{"compound": "In1 Ir1 Nb1 Rh1", "space_group": "#119", "method": "r²SCAN", "mean Bader basin volume (Nb) [Å³]": 12.9, "mean Bader basin volume (Rh) [Å³]": 17.1, "mean Bader basin volume (Ir) [Å³]": 20.1, "mean Bader basin volume (In) [Å³]": 14.5}
{"compound": "Mg3 Pd4 Sn2", "space_group": "#164", "method": "r²SCAN", "field gradient Vzz (Sn) [×10²¹ V/m²]": 2.50, "field gradient's asymmetry (Sn)": 0.00}
{"compound": "RbLi2Br3", "space_group": "Immm", "method": "HSE06", "theoretical least direct gap [eV]": 5.51, "theoretical band gap with spin-orbit coupling [eV]": 5.44}
{"compound": "ZrTaC", "space_group": "P3m1", "method": "r²SCAN", "mean Bader basin volume (Zr) [Å³]": 14.5, "mean Bader basin volume (Ta) [Å³]": 18.9, "mean Bader basin volume (C) [Å³]": 12.6}
{"compound": "Ba2Zn3In", "space_group": "Fmmm", "method": "r²SCAN", "wavelength (dip in reflectance) [nm]": 500, "reflectance (dip in reflectance) [%]": 31}
{"compound": "Sr2PtZn2", "space_group": "C2/m", "method": "r²SCAN", "electrons per atom (filled shells, Pt 5d)": 9.5, "band centre from the Fermi level (filled shells, Pt 5d) [eV]": -3.00, "electrons per atom (filled shells, Zn 3d)": 10, "band centre from the Fermi level (filled shells, Zn 3d) [eV]": -7.44}
{"compound": "Ba1 Ir4 Se8", "space_group": "#12", "method": "r²SCAN", "field gradient Vzz (Ba) [×10²¹ V/m²]": -17.8, "field gradient's asymmetry (Ba)": 0.74, "quadrupole coupling size (Ba) [MHz]": 101, "highest NQR line (Ba) [MHz]": 55.1}
{"compound": "Au1 Zn3", "space_group": "#194", "method": "r²SCAN", "plasma frequency [eV]": 8.45, "rms Fermi velocity [×10⁵ m/s]": 13.9, "resistivity times mean free path [×10⁻¹⁶ Ω m²]": 9.73, "lowest plasma frequency [eV]": 8.39, "highest plasma frequency [eV]": 8.58, "resistivity times mean free path along best axis [×10⁻¹⁶ Ω m²]": 9.39}
{"compound": "Cl2 O1 Tc1", "space_group": "#71", "method": "r2SCAN+rVV10", "energy of formation [eV per atom]": -1.2}
{"compound": "C2 N4 Ti9", "space_group": "#165", "method": "r²SCAN", "energy of formation [eV per atom]": -1.3}
{"compound": "Co1 Cr2 Ni6", "space_group": "#69", "method": "r²SCAN", "nearest neighbours (Ni–Ni) [Å]": 2.46, "nearest neighbours (Cr–Cr) [Å]": 2.48, "nearest neighbours (Co–Ni) [Å]": 2.49}
{"compound": "Fe4 Ga1", "space_group": "#87", "method": "r²SCAN", "nearest neighbours (Fe–Fe) [Å]": 2.48, "nearest neighbours (Fe–Ga) [Å]": 2.50}
{"compound": "In1 Mg4 Pt15", "space_group": "#123", "method": "r²SCAN", "resistivity times mean free path along worst axis [×10⁻¹⁶ Ω m²]": 13.6}
{"compound": "Ca1 Ga1 N1 Y2", "space_group": "#123", "method": "r²SCAN", "electrons per atom (filled shells, N 2p)": 4.4, "band centre from the Fermi level (filled shells, N 2p) [eV]": -3.31}
{"compound": "Al2 Ga2 Mn11 V1", "space_group": "#166", "method": "r²SCAN", "mean Bader charge (V) [e]": 0.56, "mean Bader charge (Mn) [e]": 0.03, "mean Bader charge (Ga) [e]": -0.65, "mean Bader charge (Al) [e]": 0.23}
{"compound": "C14H10CdN2O5", "space_group": "P2/c", "method": "r2SCAN+rVV10", "mean electron mass [electron masses]": 7.50}
{"compound": "Mg23 Pt1 Y6", "space_group": "#225", "method": "r²SCAN", "interband ε2 (0.5 eV)": 113, "interband ε2 (0.75 eV)": 73, "interband ε2 (1 eV)": 55, "interband ε2 (1.25 eV)": 42, "interband ε2 (1.5 eV)": 24, "interband ε2 (2 eV)": 19}
{"compound": "Ca1 La1 Mg1 Zn1", "space_group": "#99", "method": "r²SCAN", "states at the Fermi level per eV per atom of its element (Ca 3d)": 0.63, "states at the Fermi level per eV per atom of its element (La 5d)": 1.43, "states at the Fermi level per eV per atom of its element (La 4f)": 0.15, "states at the Fermi level per eV per atom of its element (Zn 3d)": 0.011}
{"compound": "Cs3 H5 Zn1", "space_group": "#140", "method": "GW (G₀W₀@r2SCAN)", "theoretical least direct gap [eV]": 5.04, "quasiparticle weight at valence top": 0.78, "quasiparticle weight at conduction bottom": 0.84, "theoretical band gap with spin-orbit coupling [eV]": 5.04, "theoretical least direct gap with spin-orbit coupling [eV]": 5.04}
{"compound": "Cr1 Li1 P2 S6", "space_group": "#15", "method": "r2SCAN+rVV10", "Curie Weiss temperature [K]": -4.0}
{"compound": "Ba5 In1 Mg2", "space_group": "#55", "method": "r²SCAN", "net moment [μB per atom]": 0.0}
{"compound": "Bi2 Ga1 K2 Li1", "space_group": "#72", "method": "r2SCAN+rVV10", "electrons per atom (filled shells, K 3p)": 6.0, "band centre from the valence band top (filled shells, K 3p) [eV]": -14.99, "electrons per atom (filled shells, Ga 4s)": 1.2, "band centre from the valence band top (filled shells, Ga 4s) [eV]": -6.19, "electrons per atom (filled shells, Ga 4p)": 2.0, "electrons per atom (filled shells, Bi 6s)": 1.7}
{"compound": "La5Sn2P2", "space_group": "Cmce", "method": "r2SCAN+rVV10", "nearest neighbours (Sn–Sn) [Å]": 2.95, "nearest neighbours (La–P) [Å]": 3.04}
{"compound": "C10H16N6S", "space_group": "#2", "method": "HSE06", "theoretical band gap [eV]": 3.8}